1. α-Al2O3 (R-3c), W_Al, M_tot = 1 μ_B at q = -2, M_tot = 0 μ_B at q = -3: DD-r2SCAN (remark: one charge is never the lowest (negative U); one vibration describes it poorly; a lower state was found; such barriers missed their lab check, and real ones can be far lower) classical capture barrier from the configuration-coordinate curves (electron capture at charge -2) 0.03 eV, Marcus capture barrier (electron capture at charge -2) 0.02 eV
2. rutile GeO2, Rh_Ge, M_tot = 2 μ_B at q = +1, M_tot = 1 μ_B at q = 0: HISS (remark: such barriers missed their lab check, and real ones can be far lower) classical capture barrier from the configuration-coordinate curves (hole capture at charge 0) 0.01 eV, Marcus capture barrier (hole capture at charge 0) 0.00 eV
3. β-Ga2O3 (C2/m), vacancy of Ga next to interstitial H, on the Ga site with 4 O neighbours at a mean 1.84 Å, net spin 1 μB at charge -1 and 0 μB at charge -2, in a metastable form at charge -1: HISS (remark: such barriers missed their lab check, and real ones can be far lower) classical capture barrier from the configuration-coordinate curves (electron capture at charge -1) 0.48 eV, Marcus capture barrier (electron capture at charge -1) 0.52 eV
4. fluorite CaF2, V_Ca, M_tot = 1 μ_B at q = -1, M_tot = 0 μ_B at q = -2: HISS (remark: one vibration describes it poorly; such barriers missed their lab check, and real ones can be far lower) classical capture barrier from the configuration-coordinate curves (electron capture at charge -1) 1.12 eV
5. baddeleyite-type HfO2, N_O–V_O complex, on O bonded to 3 Hf at 2.08 Å on average and O bonded to 3 Hf at 2.08 Å on average, magnetization 1 μB per cell at charge +2 and 0 μB per cell at charge +1, not the lowest-energy form at charge +1: DD-r2SCAN (remark: one charge is never the lowest (negative U); the host also self-traps holes; from an extrapolated curve; such barriers missed their lab check, and real ones can be far lower) classical capture barrier from the configuration-coordinate curves (hole capture at charge +1) 0.30 eV
6. zinc-blende SiGe (F-43m), Au on Si's site, an ordered alloy, net spin 0 μB at charge -1 and 1 μB at charge -2: HSE06 (remark: the spin is unsure; the same atoms are lower as another defect; such barriers missed their lab check, and real ones can be far lower) classical capture barrier from the configuration-coordinate curves (electron capture at charge -1) 0.00 eV, Marcus capture barrier (electron capture at charge -1) 0.00 eV, Marcus capture barrier (hole capture at charge -2) 1.87 eV
7. wurtzite GaN (P63mc), vacancy of Ga next to a vacancy of N, net spin 2 μB at charge +2 and 1 μB at charge +1: DD-r2SCAN (remark: the carrier moves to other atoms on the way, and a lower barrier may exist; such barriers missed their lab check, and real ones can be far lower) classical capture barrier from the configuration-coordinate curves (hole capture at charge +1) 0.31 eV, Marcus capture barrier (hole capture at charge +1) 0.10 eV
8. ZB InP, Re_In, M_tot = 1 μ_B at q = +1, M_tot = 0 μ_B at q = 0: HISS (remark: such barriers missed their lab check, and real ones can be far lower) classical capture barrier from the configuration-coordinate curves (electron capture at charge +1) 1.72 eV, Marcus capture barrier (electron capture at charge +1) 1.93 eV, classical capture barrier from the configuration-coordinate curves (hole capture at charge 0) 0.88 eV, Marcus capture barrier (hole capture at charge 0) 0.77 eV
9. HfZrO4 (Pc), Zn on Hf's site, net spin 1 μB at charge -1 and 0 μB at charge -2: r2SCAN (remark: one charge is never the lowest (negative U); such barriers missed their lab check, and real ones can be far lower) classical capture barrier from the configuration-coordinate curves (electron capture at charge -1) 1.81 eV
10. anatase (O2Ti), Mg_Ti, M_tot = 1 μ_B at q = +1, M_tot = 0 μ_B at q = 0: HISS (remark: the same atoms are lower as another defect; the host also self-traps holes; such barriers missed their lab check, and real ones can be far lower) classical capture barrier from the configuration-coordinate curves (hole capture at charge 0) 0.01 eV, Marcus capture barrier (hole capture at charge 0) 0.01 eV
11. monoclinic O2Zr (P2_1/c), N_i, overall spin moment 0 μB when the defect charge is +1, 1 μB when it is 0, metastable arrangement when it is +1: r2SCAN (remark: a lower electronic state was found; one charge is never the lowest (negative U); one vibration describes it poorly; from an extrapolated curve; such barriers missed their lab check, and real ones can be far lower) classical capture barrier from the configuration-coordinate curves (electron capture at charge +1) 0.29 eV
12. wurtzite AlN (P63mc), Ga on Al's site next to a vacancy of Al, net spin 2 μB at charge -1 and 1 μB at charge -2: HSE06 (remark: the carrier changes its orbital on the way; from an extrapolated curve; such barriers missed their lab check, and real ones can be far lower) classical capture barrier from the configuration-coordinate curves (hole capture at charge -2) 1.18 eV